First-principles data

formula & space group & system & functional & average electron effective mass [m_e] \\
\hline
monoclinic InGa$_5$Al$_2$As$_8$ & C2 & pressure: 4.5 GPa & DFT (r2SCAN) & 0.12 \\
orthorhombic KCO$_2$H & Cmcm & - & AM05 & 2.17 \\